Formula, Case, Theory, Remark, Nuclear quadrupole interaction constant C_Q(¹¹⁵In) [MHz]
amorphous InGaZnO4 of low density (5.24 g/cm³), "In atom (bonded to 5 O at 2.06 to 2.27 Å) (the higher in coupling of 2 such), defect-free, quenched sample 5", LAK on r2SCAN geometries, "such values missed their lab check, which had only other elements; a learned potential made the glass", 291
a-In–Ga–Zn–O with cation ratio In:Ga:Zn = 5:1:6, "In atom (bonded to 5 O; 2.55 Å from the defect) at interstitial H (charge -1; as a hydroxyl; nearest metals Zn at 2.4 Å, Zn at 2.5 Å, In at 2.6 Å, In at 2.6 Å and In at 3.1 Å)", LAK on r2SCAN geometries, "such values missed their lab check, which had only other elements; a learned potential made the glass; it may ionize in a larger cell; metals trap two of the electrons, and in HSE06 such forms are almost never as stable as charge +1; includes a lasting rearrangement of the glass", -104